Simulation summary

Formula & Space group & System & Theory & Remark & Result & observed \\
\hline
loss of one H atom from adsorbed HN(CH$_{3}$)$_{2}$ to the surface, forming N(CH$_{3}$)$_{2}$* and H*, on Si-terminated NbSi$_{2}$(10$\bar{1}$2) & - & - & RPBE//rev-vdW-DF2 & not checked against measurements & surface reaction energy ΔE, each adsorbate in its own cell -0.28 eV & - \\
gas-phase reaction SiH3Ph → SiH3 + Ph & - & - & ωB97M-V//PBE0-D3(BJ) & not checked against measurements & bond dissociation enthalpy (BDE) at 298 K 413.2 kJ/mol; G(products) − G(reactants) at 298 K and 1 bar 363 kJ/mol; G(products) − G(reactants) at 500 K and 1 bar 327 kJ/mol; G(products) − G(reactants) at 700 K and 1 bar 293 kJ/mol & - \\
Ge & - & Te$_{Ge}$ & r²SCAN with HSE06 band edges & an unsure finite-size correction; spin-orbit coupling matters here, and is left out; this method missed its lab check & charge-state transition level (2+/+) referenced to the VBM 0.43 eV; charge-state transition level (2+/+) under the CBM 0.33 eV; charge-state transition level (+/0) referenced to the VBM 0.76 eV; charge-state transition level (+/0) under the CBM 0.00 eV & Ge (Fd-3m): defect level below the conduction band 0.093 eV (for Te, substitutional double donor, neutral state D0 (0/+)), defect level below the conduction band 330 meV (for Te, substitutional double donor, singly ionised state D+ (+/++)), defect level below the conduction band 300 meV (for Te, substitutional donor) \\
amorphous Na2Si2O5 & - & reaction Si-O + H2O → Si-OH + H-O of one molecule with one Si-O bond, lowest found in a search over such bonds & r²SCAN+rVV10 & barely checked against measurements; a learned potential made the glass; probably about 0.2 eV too low, to judge by coupled cluster on molecules; the search is unsure in glasses with a metal; the attacked bond doesn't fully break & energy of the transition state with respect to the separated reactants (free molecule and glass) -0.06 eV & - \\
an O vacancy holding one H in amorphous In-Sn-Zn oxide (In:Sn:Zn = 1:1:1) & - & charge 0, with H bonded to Zn at 1.79 Å, Sn at 2.08 Å, and 2.78 Å from the nearest O & r²SCAN & a learned potential made the glass & Bader charge of H -0.44 e & - \\
pair of neutral Y and Xe atoms in vacuum & - & lowest electronic state found, relative to the separate atoms & scalar-relativistic LDA & not checked against measurements & interaction energy at a separation of 3.75 Å -0.108 eV & - \\
InGaZnO$_{4}$ in a low-density amorphous state at 5.24 g/cm³ & - & Zn atom (bonded to 4 O; 3.47 Å from the defect) at an O vacancy holding one H (charge -1; as H on metal; the missing O was bonded to 1 In, 1 Ga and 1 Zn; nearest metals In at 1.5 Å, Ga at 1.7 Å, Zn at 1.9 Å, Zn at 3.4 Å and Zn at 3.4 Å) & r²SCAN & such values missed their lab check; a learned potential made the glass; metals trap two of the electrons, and in HSE06 such forms are almost never as stable as charge +1 & C_Q(⁶⁷Zn) 20.3 MHz; quadrupolar asymmetry parameter η$_{Q}$ 0.77 & - \\
AlHI adsorbed on Al/Sc-terminated Al3Sc(111) & - & - & RPBE//rev-vdW-DF2 & the same calculation in rev-vdW-DF2 missed its lab check & reaction energy for formation from Al(s) and HI(g) -1.53 eV & - \\
decomposition of N$_{2}$H$_{4}$* to NH$_{2}$NH* + H* over Ru(0001) in the presence of coadsorbed cyclopentadienyl (Cp) at 1.3 nm⁻² & - & 1.59 nm² cell & harmonic transition-state theory on r²SCAN+rVV10//rev-vdW-DF2 & the same calculation in rev-vdW-DF2 missed its lab check on clean surfaces' barriers; any barrier to entering the layer is left out & log10 of the reactive sticking probability at 300 °C, assuming no blocking by the layer 0.0 & - \\
the reaction Al(CH3)2BrCl* → Al(CH3)2Cl* + Br* on Al-terminated Al3Ti(110) & - & - & harmonic transition-state theory on rev-vdW-DF2 & this method missed its lab check on barriers; an adsorbate has partly split & log10(k$_{rev}$/s⁻¹) at 300 °C, per site at unit coverages 8.5 & - \\
α-cristobalite SiO$_{2}$(101) surface with 4.9 single silanol groups/nm² & - & reaction O-AlMe2* + OH → O-AlMe(OH)* + Me (ligand's substitution by a radical; following O-H* + AlMe3 → O-AlMe2* + CH4; the grafted Al is bonded to one O and one OH of the surface), 1.63 nm² cell & rev-vdW-DF2//r²SCAN+rVV10 & not checked against measurements; an electron probably moves on adsorption; the surface has already gained unpaired spins & energy barrier relative to the adsorbed reactants 0.15 eV & - \\
hydroxylated monoclinic-phase HfO$_{2}$ ($\bar{1}$11), OH site density 2.3 per nm² terminal plus 2.3 per nm² bridging & - & reaction O-H* + HfCl4 → O-HfCl3* + HCl (first ligand exchange), 1.31 nm² cell & HSE06-D3(BJ)//r²SCAN+rVV10 & r2SCAN+rVV10 missed its lab check on barriers; a lower path may exist & saddle-point energy relative to the separated reactants -2.12 eV; reverse activation barrier with an intermediate as starting state 1.20 eV & - \\
corundum (Al$_{2}$O$_{3}$) & - & Cr$_{Al}$, net spin 3 μB at charge 0 and 4 μB at charge -1 & HISS & the carrier changes its orbital on the way; from an extrapolated curve; such barriers missed their lab check, and real ones can be far lower & classical electron-capture energy barrier from the crossing of the configuration-coordinate curves, initial charge 0 0.27 eV & - \\
polar Pca2₁ HfO$_{2}$ with cation-site fractions of 12.5% Lu and 12.5% Ta & - & stress-free, one quasi-random Hf24Lu4Ta4O64 cell, single domain, axis 1 the long one and 3 along the polarization as counted from fluorite & HSE06 & not checked against measurements & piezoelectric coefficient e$_{33}$ -1.36 C m⁻²; piezoelectric coefficient e$_{31}$ -2.18 C m⁻²; piezoelectric coefficient e$_{32}$ -1.48 C m⁻²; piezoelectric coefficient e$_{15}$ -0.36 C m⁻²; piezoelectric coefficient e$_{24}$ 0.58 C m⁻² & - \\
amorphous TiO$_{2}$ with 4.1 OH per 100 Å² of surface & - & H2 adsorbed on a full inhibitor layer of acetic acid (bound by AcOH + OH* → C2H3O2* + H2O; 4.1 per nm²), 1.46 nm² cell, gas at 10 Pa & transition-state theory on r²SCAN+rVV10 & this method missed its lab check on layers' densities and losses; one patch of a glass that a learned potential made & log₁₀ of the equilibrium fractional surface coverage of the undissociated molecule at 250 °C, reactions excluded -7.8 & - \\
a-Ga-Zn-O (cation ratio Ga:Zn = 1:1) & - & O atom (bonded to 1 Ga and 3 Zn; 2.98 Å from the defect) at an O vacancy holding one H (charge +1; as H on metal; the missing O was bonded to 3 Ga; nearest metals Ga at 1.7 Å, Ga at 2.0 Å, Ga at 2.7 Å, Zn at 3.2 Å and Zn at 3.2 Å) & r²SCAN & not checked against measurements; a learned potential made the glass; without the cell's charged background, about 0.2 eV higher per unit of positive charge; with the core hole its sign may differ & initial-state contribution to the O 1s binding energy shift from the average over O atoms in the defect-free film -0.14 eV; initial-state ΔBE(O 1s) vs. the same atom without the defect -0.03 eV & - \\
gas-phase dissociative electron attachment e⁻ + WO2(OMe)2 → WO(OMe)2 + O⁻ & - & - & B2GP-PLYP-D3(BJ)//ωB97X-D3(BJ) & not checked against measurements & thermodynamic energy threshold E$_{thr}$ at 0 K 5.69 eV & - \\
the gas-phase reaction Ni(Me-amd)2 + H2O → Ni(OH)(Me-amd) + HMe-amd & - & Me-amd: N,N'-dimethylacetamidinato & r²SCAN-D4//PBE0-D3(BJ) & not checked against measurements & ΔH(298 K) of reaction 72.8 kJ/mol & - \\
amorphous In-Ga-Zn-O (In:Ga:Zn = 4:2:3) & - & O atom (bonded to 2 In and 2 Zn; 2.72 Å from the defect) at interstitial H (charge -1; as a hydroxyl; nearest metals Zn at 2.3 Å, Zn at 2.3 Å, Zn at 2.5 Å, In at 2.7 Å and In at 3.1 Å) & HSE06 on r²SCAN geometries & such values missed their lab check; a learned potential made the glass; it may ionize in a larger cell; metals trap two of the electrons, and in HSE06 such forms are almost never as stable as charge +1; the sign means little, as η is near 1 & ¹⁷O NMR quadrupolar coupling parameter C_Q 2.21 MHz & - \\
thermal ALD of Al3Ta on Al-terminated Al3Ta(110) from Ta(CH3)3Cl2, then AlH3(N(CH3)3) & - & doses: 10 Pa for 2 s then 100 Pa for 10 s, with 5 s purges & a mean-field microkinetic model on rev-vdW-DF2 (worse than guessing on published processes) & this model missed its lab check; growth from the precursor alone may be false; the model has no sink for the precursor's carbon, so any that stays limits growth; some by-products' volatility is assumed; saturation is unsure, as dense layers rebuild the surface; the cycles deposit an excess of the co-reactant's metal, off the film's composition; the co-reactant alone keeps depositing its own metal & net Al atom uptake per ALD cycle at 300 °C 66000 atoms/nm²; net Ta atom uptake per ALD cycle at 300 °C 3.2 atoms/nm² & - \\
tellurantimony (Sb$_{2}$Te$_{3}$) & - & O$_{Te}$, on the 6c site with 3 Sb neighbours at a mean 3.00 Å, with the pure elements as reservoirs & rev-vdW-DF2 with HSE06 band edges & an unsure finite-size correction; a lower state may be missing; not checked against measurements & midgap formation energy -0.88 eV; thermodynamically stable charge state at E$_{F}$ = E$_{VBM}$ + E$_{g}$/2 0.00 e & - \\
wurtzite-structure Al$_{0.67}$Sc$_{0.33}$N containing 2.08 at.% zinc and 2.08 at.% silicon relative to total cations & - & stress-free, one quasi-random Al30Sc16SiZnN48 cell & PBEsol & not checked against measurements & a-axis length 3.265 Å; lattice parameter c 4.985 Å & - \\
1T-CoTe$_{2}$ & - & r2SCAN structure & HSE06 + Boltzmann transport with a constant relaxation time & the same calculation in r2SCAN missed its lab check on Hall coefficients for a constant mean free path; without dispersion, so weakly bound layers or chains may lie too far apart; so anisotropic that a polycrystal's value can lie far from the mean & ordinary R$_{H}$ (B ∥ a, B → 0, 295 K) 2.99 ×10⁻¹⁰ m³/C; R$_{H}$ (ordinary, B → 0, B ∥ c, T = 295 K, negative if electron-like) 3.86 ×10⁻¹⁰ m³/C; orientationally averaged weak-field ordinary Hall coefficient at 295 K 3.28 ×10⁻¹⁰ m³/C & - \\
CaPb$_{3}$ & Pm$\bar{3}$m, No. 221 & r2SCAN structure & r²SCAN & the lattice has imaginary phonons at 295 K in one or more functionals & ρ₀λ figure of merit in the constant-mean-free-path approximation 23.2 ×10⁻¹⁶ Ω m² & - \\